Calculated properties

the gas-phase insertion SiHCl3 + SiHCl → SiHCl2SiHCl2
functional: PBE0-D3(BJ)//ωB97X-D3(BJ)
remark: the same calculation in ωB97M-V missed its lab check on activation energies
ΔH‡(298 K) relative to separated reactants on the singlet surface: -14.6 kJ mol⁻¹

Ti diffusion in bulk Cu
functional: rev-vdW-DF2
remark: the same calculation in r2SCAN missed its lab check
migration energy of the Ti–vacancy pair on Cu sites: 0.68 eV

hydrolysis of the Si–C bond of Si(CH₃)(OH)₂-CH₃ (a low-k organosilicate cluster model) in aqueous solution, 3 further explicit waters, in pure water, an alternative to the lowest path found, direct path with no adduct
functional: ωB97M-V/C-PCM//B3LYP-D4
remark: this method missed its lab check
largest free energy barrier at 25 °C measured from the reactants or any preceding minimum: 232.7 kJ mol⁻¹

amorphous Sc2O3, reaction Sc-O + HF → Sc-F + H-O of one molecule with one Sc-O bond, mean over 3 typical bonds
functional: rev-vdW-DF2 on r2SCAN+rVV10 geometries
remark: the same calculation in r2SCAN+rVV10 missed its lab check on reaction energies; a learned potential made the glass; the search is unsure in glasses with a metal; many such bonds gave no path; at some sites the attacked bond doesn't fully break; at some sites it includes a lasting rearrangement of the glass
ΔE_rxn (vs. free molecule + empty glass, negative = favourable): -0.09 eV

cadmium(II) telluride, interstitial Zn atom
functional: r2SCAN+rVV10 with HSE06 band edges
remark: a further charge may be stable; a lower state may be missing
maximum stable charge state: 2 e
lower limit of the stable charge states: 0.00 e

2H-tungsten(IV) selenide, pair made of O incorporated on the Se sublattice and a W-site vacancy, 2H polytype, at the measured lattice, charge -2, C1 but nearly Cs symmetry, local vibrational mode: the 2nd highest of 3, an asymmetric W-O-W stretch
functional: r²SCAN
remark: the ground state's spin is unsure
ω_harm: 464 cm⁻¹
harmonic wavenumber for a supercell of 72 lattice sites with single-k-point sampling: 471 cm⁻¹
¹⁸O-labelled mode wavenumber in the harmonic approximation (label replacing the ¹⁶O of the defect): 439 cm⁻¹

a shorted capacitor of polar (Pca21) Hf0.5Zr0.5O2 (001) between W(110) electrodes, 8 cation planes thick, ordered alloy, bcc W strained to fit the film, abrupt single-domain model, polarization counted from cubic fluorite, polarized from bottom to top, with one added H atom between cation planes 4 and 5 from the bottom, one per 79 Å², neutral cell
functional: r2SCAN+rVV10
remark: not checked against measurements
closest H–O separation for the added H after ionic relaxation: 0.97 Å
closest H–Hf separation for the added H after ionic relaxation: 2.41 Å

Si(100)-(2×1), with one H on each dimer atom, etch step (*Si)2(*SiH)SiH + HCl(g) → (*Si)(*SiH)SiHCl + *SiH (HCl breaking the Si-Si back bond; doped with P; P in place of a subsurface Si, two bonds from the site), 1.18 nm² cell
functional: rev-vdW-DF2//r2SCAN+rVV10
remark: r2SCAN+rVV10 missed its lab check on barriers; a state is metallic, and so sensitive to the k-mesh; for very heavy doping, and the dopant's effect is uncertain by about 0.1 eV; other bonds change too
intrinsic activation barrier (referenced to the adsorbed reactants): 1.21 eV
TS energy relative to isolated reactants: 1.01 eV
reverse barrier height (from an intermediate state): 0.80 eV
overall energy barrier (largest rise from any state to a later one): 1.21 eV

Gd-doped wurtzite GaN with Gd on 33.3% of cation sites, (0001) film at +3% biaxial strain, one quasi-random Ga32Gd16N48 cell, uniform polarization reversal through the layered hexagonal structure
functional: GGA-PBEsol
remark: not checked against measurements
energy barrier for polarization reversal: 226.9 meV per formula unit
ΔE between final and initial polarization states, E_final − E_initial, with dopants kept on their original sites: -0.3 meV per formula unit

Ti(C₆H₆)₂* → Ti(C₆H₆)* + C₆H₆* on silicon-terminated C54-TiSi₂(111) with 13.2 preadsorbed H/nm², 1.82 nm² cell
functional: optB88-vdW//rev-vdW-DF2
remark: the same calculation in rev-vdW-DF2 missed its lab check on clean surfaces' barriers; the layer has a lower arrangement that the search missed; the surface itself rearranges; counts from the reactant's rearranged layer; the search may have missed a lower arrangement of the layer; may include a further rebuilding of the surface; any barrier to entering the layer is left out; DFT didn't follow the whole path; the saddle is mainly another motion than the bond's breaking
Ea,app (from the gas-phase reactant): -0.35 eV

N_O with added H near the a-SiO₂/a-InGaZnO₄ interface, 6.3 Å into the amorphous InGaZnO4 from interface 2
functional: HSE
remark: one site in one model; this method missed its lab check
A_iso(14N) of the atom with the highest spin population, q = +1: 30.8 MHz

Sc substituting for one Al atom at a depth of 2.2 Å in Al/Ir-terminated IrAl(110)
functional: rev-vdW-DF2
remark: this method missed its lab check on pure metals
ΔE_sub (Sc from Sc(s), Al to Al(s)): -0.11 eV
impurity segregation energy, E(this site) − E(same site type 4.4 Å deep): 0.01 eV

α-quartz SiO₂(0001), 9.7 geminal silanols/nm², after OH → F exchange of 9.7 per nm², one impact of a neutral 50 eV Ar atom, incident along the normal, on a line that passes 1.19 Å from F 1.3 Å above the top and 1.39 Å from Si at the top, slab at 0 K, at the moment of the greatest force on the projectile
functional: PBEsol on r2SCAN geometries
remark: not checked against measurements; one trajectory, not a mean
E_pot − E_pot(slab at rest, projectile at ∞): 22.44 eV

SiH₄* + Cl* → SiH₃* + HCl* on CoSi₂(110) (Co/Si termination)
functional: harmonic transition-state theory on r2SCAN+rVV10//rev-vdW-DF2
remark: the same calculation in rev-vdW-DF2 missed its lab check on barriers; only an estimate, as no saddle converged; a reactant or product has no intact minimum
300 °C reverse rate constant per site at unit coverages, log10(k/s⁻¹): 7.2

Cl diffusion along the Ir(111)/Ti-terminated TiN(111) coincidence interface, matched at 16:13 surface cells, rotated by 13.9°, TiN strained by 0.8% and 0.8%
functional: r²SCAN
remark: this method missed its lab check; an idealized interface
diffusion activation energy along [1̄01], including any defect formation: 3.83 eV
diffusion activation energy along [12̄1], including any defect formation: 3.83 eV
activation energy in the easiest direction minus the bulk value: 0.63 eV
activation enthalpy of s·δ·Dgb relative to volume diffusion, lowest-energy direction: -1.53 eV

GaN, layered hexagonal, buckling suppressed by constraint, cation-site dopants Li (2.08%) and Si (4.17%), stress-free, one quasi-random Ga45Si2LiN48 cell
functional: r2SCAN+rVV10
CN_eff(Ga): 3.5
average length of bonds to Ga: 1.937 Å
CN_eff(Si): 3.8
average length of bonds to Si: 1.805 Å
CN_eff(Li): 3.3
average length of bonds to Li: 1.986 Å

solid W(C10H18F4P2)(CO)5 (C10H18F4P2 has SMILES CC(C)(C)P1C(F)(F)P(C(C)(C)C)C1(F)F), molecular crystal, space group P21/c, 8 formula units per primitive cell
functional: r2SCAN-D4//rev-vdW-DF2
remark: the same calculation in rev-vdW-DF2 missed its lab check on differences between like compounds
sublimation energy excluding zero-point and thermal contributions: 109.5 kJ mol⁻¹
ΔH_subl at 298 K (est., static energy less 2RT): 104.6 kJ mol⁻¹
D4 dispersion contribution to the static sublimation energy: 73.8 kJ mol⁻¹

amorphous In-Ga-Zn oxide (In:Ga:Zn = 2:1:3), O atom (bonded to 1 In, 1 Ga and 2 Zn; 3.15 Å from the defect) at an O vacancy holding one H (charge -1; as H on metal; the missing O was bonded to 3 In and 1 Zn; nearest metals In at 2.0 Å, Zn at 2.4 Å, In at 2.4 Å, In at 2.5 Å and Zn at 2.9 Å)
functional: LAK on r2SCAN geometries
remark: such values missed their lab check; a learned potential made the glass; metals trap two of the electrons, and in HSE06 such forms are almost never as stable as charge +1; includes a lasting rearrangement of the glass
¹⁷O quadrupolar coupling constant C_Q: 2.44 MHz

gallium mononitride, pair made of P incorporated on the N sublattice and a N-site vacancy, charge -1, Cs symmetry, local vibrational mode: the 3rd highest of 3, in a phonon gap
functional: HSE06 at r2SCAN's lattice
remark: its lab check passed, but had no case like this
ω_harm: 434 cm⁻¹

NO adsorbed on Ru(0001) precovered with 2.9 PF3 per nm², 1.02 nm² cell
functional: optB88-vdW//rev-vdW-DF2
remark: the same calculation in rev-vdW-DF2 missed its lab check on clean surfaces
adsorption energy E_ads (negative = bound): -2.77 eV
adsorption energy relative to that on the clean surface (positive = destabilized): 0.02 eV

amorphous InZnO_x (In/Zn = 1/1), In atom (bonded to 6 O; 2.66 Å from the defect) at interstitial H (charge +1; as a hydroxyl; nearest metals In at 2.6 Å, Zn at 2.6 Å, In at 2.6 Å, In at 2.7 Å and In at 3.2 Å)
functional: r²SCAN
remark: not checked against measurements; a learned potential made the glass; without the cell's charged background, about 0.2 eV higher per unit of positive charge; with the core hole its sign may differ
initial-state indium 1s core-electron binding energy minus its mean value in the film without defects: -0.10 eV
In 1s binding energy shift without final-state effects, relative to the same atom in the absence of the defect: 0.03 eV

Ir(111)-(2×2) with 0.25 ML of O in fcc sites, C atom (bonded to 3 F, and to O of the surface) of intact adsorbed CF3, coverage 0.98 per nm²
functional: r2SCAN on r2SCAN+rVV10 geometries
remark: a bond of the surface opens
initial-state Bader charge of C (no core hole): 2.45 e
Bader atomic charge q(C) in the core-hole final state, hole charge counted: 1.26 e
gain in QTAIM electron population of the adsorbate due to the core hole (exaggerates the charge transfer): 1.13

F⁻ attack on the Si-Si bond of SiH₃-SiH₃ in aqueous solution (silicon cluster model), no further explicit waters, etchant at 1 mol/L, associative path
functional: DLPNO-CCSD(T)/CBS//B3LYP-D4 plus ωB97M-V/SMD solvation
remark: this method missed its lab check; the change with temperature is unreliable; rough, as its top isn't a saddle; with so few waters the barrier may be far off
lg(k/s⁻¹) per bond from Eyring theory at 80 °C and c(etchant) = 1 mol/L: 8.1

monoclinic zirconium(IV) oxide, Hg incorporated on the Zr sublattice, charge -1, spin 1/2, about C1 symmetry
functional: DD-PBE0 on HSE06 geometries
remark: this charge is never the stable one
net unpaired spin on all mercury atoms combined: 0.20 electrons
net unpaired spin on all oxygen atoms combined: 0.82 electrons
net unpaired spin on all zirconium atoms combined: -0.01 electrons

calcium-doped tetragonal ZrO₂ (space group P42/nmc) with Ca on 6.25% of its cation sites and compensating vacancies on 3.12% of its O sites, clamped to the polar phase's (001) plane at 0% biaxial strain, in its own lowest orientation, one quasi-random Zr30Ca2O62 cell
functional: r²SCAN
remark: not checked against measurements; the tetragonal cell is distorted, and is tetragonal only on average
calculated band-gap energy (counting any defect levels): 4.4 eV

rutile GeO₂ (P42/mnm) doped with F on 3.12% of the O sites (2.2×10²¹ cm⁻³), periodic array of neutral dopants, at the undoped r2SCAN lattice, no spin-orbit coupling
functional: TASK on r2SCAN geometries
remark: the same calculation in HSE06 missed its lab check
Fermi energy EF above the valence-band maximum (VBM): 4.743 eV
absorption-edge blueshift: 1.676 eV
electron optical mass: 0.564 mₑ
unscreened plasma energy ħω_p: 2.34 eV

gaseous Ti(OtBu), name: (tert-butoxo)titanium
functional: r2SCAN-D4//ωB97X-D3(BJ)
remark: not checked against measurements; a ground state's spin is unsure; this method's vertical and adiabatic electronic energies are in an impossible order, so at least one is poor
first vertical ionization energy: 5.63 eV
AIE (cation rearranges): 5.81 eV
adiabatic electron affinity: 0.85 eV

IGZO (R3m, No. 160), Na incorporated on the Zn sublattice, ordered model, charge -1, no free-carrier scattering, 1e20 defects/cm³
functional: PBEsol (partly with r2SCAN force constants) + T-matrix and Boltzmann transport
remark: the same calculation in r2SCAN missed its lab check on dopants that give free carriers; the defect's scattering is probably a little low; the change in the bonds probably reaches beyond the atoms calculated; the real, disordered material conducts heat much less well
κph(300 K) along c: 15.7 W/(m·K)

rutile tin(IV) oxide, Ag incorporated on the Sn sublattice, charge 0, spin 1/2, about C2h symmetry, nucleus: Sn with 6 O at 2.02 to 2.07 Å, 3.74 Å from the atom with the most spin, mean of 2 alike
functional: DD-PBE0 on HSE06 geometries
∫(ρ↑ − ρ↓) dV over the atom's Voronoi cell: 0.000 electrons

the gas-phase dissociative electron attachment e⁻ + NbHEt4 → NbEt4⁻ (rearranged) + H
functional: r2SCAN-D4//ωB97X-D3(BJ)
remark: not checked against measurements
thermochemical reaction threshold ΔE(0 K): 1.67 eV

ordered Mg₀.₂₅Zn₀.₇₅Se (P4̄3m, No. 215), Zr incorporated on the Mg sublattice, an ordered alloy, in the growth that favours it most, with chemical potentials relative to the elements of -1.49 eV for Zr and -1.28 eV for Mg
functional: r2SCAN with HSE06 band edges
remark: not checked against measurements
ΔEf(q = +2) with the Fermi energy at the VBM: -1.54 eV
ΔEf(q = +1) with the Fermi energy at the VBM: 0.03 eV
ΔEf(q = 0) with the Fermi energy at the VBM: 2.39 eV
ΔEf(q = -1) with the Fermi energy at the VBM: 5.59 eV
formation energy ΔEf with the Fermi level at the center of the bandgap: 1.09 eV

Si vacancy near the interface of SiO₂ on the (11̄00) face of 4H-SiC, 2.1 Å into the 4H-SiC from interface 2, at a site bonded to 4 C
functional: HSE
remark: one site in one model; shallow levels aren't counted; the defect moves or rebonds away from this site; includes a wider rearrangement of the stack
q(EF = E_VBM), 4H-SiC: 2 e
q at EF = E_CBM (4H-SiC): -2 e